According to ωB97M-V//ωB97X-D3(BJ), gaseous Ru(OMe)2 (name: dimethoxoruthenium) has a change in the anion's energy on relaxing from the neutral's geometry of -0.13 eV.

According to ωB97M-V//ωB97X-D3(BJ), gaseous MoH2Cl3 (name: trichlorodihydridomolybdenum) (remark: spin-contaminated) has a change in the anion's energy on relaxing from the neutral's geometry of -0.65 eV.

At the ωB97M-V//ωB97X-D3(BJ) level, gaseous Nb(NtBu)Br2 (name: dibromo(tert-butylimido)niobium) (remark: spin-contaminated) shows a change in the anion's energy on relaxing from the neutral's geometry of -0.29 eV.

According to ωB97M-V//ωB97X-D3(BJ), gaseous ZrOI (name: iodooxozirconium) (remark: spin-contaminated) has a change in the anion's energy on relaxing from the neutral's geometry of -0.10 eV.

At the ωB97M-V//ωB97X-D3(BJ) level, gaseous Nb(O)H2 (name: dihydridooxoniobium) shows a change in the anion's energy on relaxing from the neutral's geometry of -0.50 eV.

According to ωB97M-V//ωB97X-D3(BJ), gaseous CoOBr (name: bromooxocobalt) has a change in the anion's energy on relaxing from the neutral's geometry of -0.04 eV.

According to ωB97M-V//ωB97X-D3(BJ), gaseous TiF2Cl (name: chlorodifluorotitanium) (remark: a ground state's spin is unsure) has a change in the anion's energy on relaxing from the neutral's geometry of -0.27 eV.

At the ωB97M-V//ωB97X-D3(BJ) level, gaseous SnCl2(OEt) (name: dichloro(ethoxo)tin) shows a change in the anion's energy on relaxing from the neutral's geometry of -0.87 eV.

According to ωB97M-V//ωB97X-D3(BJ), gaseous NiI(NH2) (name: amidoiodonickel) has a change in the anion's energy on relaxing from the neutral's geometry of -0.02 eV.

According to ωB97M-V//ωB97X-D3(BJ), gaseous WF5(OEt) (name: ethoxopentafluorotungsten) has a change in the anion's energy on relaxing from the neutral's geometry of -0.52 eV.

At the ωB97M-V//ωB97X-D3(BJ) level, gaseous Ni(allyl) (name: (allyl)nickel) shows a change in the anion's energy on relaxing from the neutral's geometry of -0.03 eV.

At the ωB97M-V//ωB97X-D3(BJ) level, gaseous RuCpMe (name: (cyclopentadienyl)(methyl)ruthenium) (remark: a ground state's spin is unsure) shows a change in the anion's energy on relaxing from the neutral's geometry of -0.23 eV.

At the ωB97M-V//ωB97X-D3(BJ) level, gaseous V(SH) (name: (sulfanyl)vanadium) (remark: not a one-electron transition, so may not be a spectrum's first strong band) shows a change in the anion's energy on relaxing from the neutral's geometry of -0.06 eV.

At the ωB97M-V//ωB97X-D3(BJ) level, gaseous Si2Br6 (name: hexabromodisilane) (remark: an electronic state is unsure) shows a change in the anion's energy on relaxing from the neutral's geometry of -1.41 eV.

At the ωB97M-V//ωB97X-D3(BJ) level, gaseous YCp2 (name: bis(cyclopentadienyl)yttrium) (remark: spin-contaminated) shows a change in the anion's energy on relaxing from the neutral's geometry of -0.09 eV.

At the ωB97M-V//ωB97X-D3(BJ) level, gaseous MnI(CO) (name: carbonyliodomanganese) (remark: spin-contaminated; not a one-electron transition, so may not be a spectrum's first strong band) shows a change in the anion's energy on relaxing from the neutral's geometry of 0.01 eV.

According to ωB97M-V//ωB97X-D3(BJ), gaseous AlMe(hfac) (name: (hexafluoroacetylacetonato)(methyl)aluminium) (remark: a ground state's spin is unsure) has a change in the anion's energy on relaxing from the neutral's geometry of -0.47 eV.

At the ωB97M-V//ωB97X-D3(BJ) level, gaseous La(iPrCp) (name: (isopropylcyclopentadienyl)lanthanum) (remark: a ground state's spin is unsure; spin-contaminated) shows a change in the anion's energy on relaxing from the neutral's geometry of -0.02 eV.

At the ωB97M-V//ωB97X-D3(BJ) level, gaseous BaI (name: barium monoiodide) (remark: the neutral has a lower form) shows a change in the anion's energy on relaxing from the neutral's geometry of -0.13 eV.

At the ωB97M-V//ωB97X-D3(BJ) level, gaseous MnO (name: manganese monoxide) shows a change in the anion's energy on relaxing from the neutral's geometry of -0.03 eV.

At the ωB97M-V//ωB97X-D3(BJ) level, gaseous Fe(CO)3 (name: tricarbonyliron) (remark: a ground state's spin is unsure; spin-contaminated) shows a change in the anion's energy on relaxing from the neutral's geometry of -0.43 eV.

According to ωB97M-V//ωB97X-D3(BJ), gaseous Ru(PMe3) (name: (trimethylphosphine)ruthenium) (remark: spin-contaminated) has a change in the anion's energy on relaxing from the neutral's geometry of -0.06 eV.

At the ωB97M-V//ωB97X-D3(BJ) level, gaseous Pd(acac) (name: (acetylacetonato)palladium) shows a change in the anion's energy on relaxing from the neutral's geometry of -0.36 eV.

At the ωB97M-V//ωB97X-D3(BJ) level, gaseous HfCp2 (name: bis(cyclopentadienyl)hafnium) (remark: a ground state's spin is unsure; more diffuse functions might bind the anion more) shows a change in the anion's energy on relaxing from the neutral's geometry of -0.01 eV.